Simulation summary

MACE-MPA-0 (machine-learned potential) predicts that NiIr$_3$Ge$_4$ (Pm) has an incompressibility of 159 GPa.
PET-MAD-S 1.6+D3(BJ) (machine-learned potential) predicts that BrI (Cmcm) has a cell volume per atom of 36.3 Å³/atom.
HSE06@PBE gives MgBa$_2$SO$_6$ (Fm$\bar{3}$m) (same cell size and shape as Sr$_2$MgSO$_6$) a calculated energy gap of 4.29 eV.
HSE06 gives In$_2$CrSe$_2$S$_2$ (Imma) (FM spin arrangement) a total magnetic moment per atom of 0.55 Bohr magnetons per atom.
MACE-MPA-0 (machine-learned potential) predicts that InZnTi (P6$_3$/mmc) (remark: without LO-TO splitting) has a highest phonon wavenumber at q = 0 (without LO–TO splitting) of 204 1/cm.
LDA predicts that AuS (Fm-3m) has a calculated energy gap of 0.00 eV.
r²SCAN gives Pd$_8$Te (I4/mmm) a lattice constant a of 8.330 angstrom, a c lattice constant of 4.056 angstrom, a D$_{calc}$ of 11.55 g/cm^3, a mean nearest-neighbour (NN) spacing of 2.763 angstrom, a distance from palladium to the closest atom in its first coordination shell of 2.759 angstrom and a first-shell Pd bond distance (max.) of 2.838 angstrom.
PET-OMat-S (machine-learned potential) predicts that SnIn$_2$F$_6$ (C2/m) has a Hill shear modulus of 6.38 GPa, an isotropic Young's modulus in the Voigt–Reuss–Hill (VRH) scheme of 16.67 GPa, a Poisson's ratio from the Hill-averaged bulk and shear moduli of 0.307, a v$_L$ (polycrystal) of 2.323 km/s, a polycrystalline shear wave velocity of 1.227 km/s and a Debye temperature from elastic constants of 150.1 K.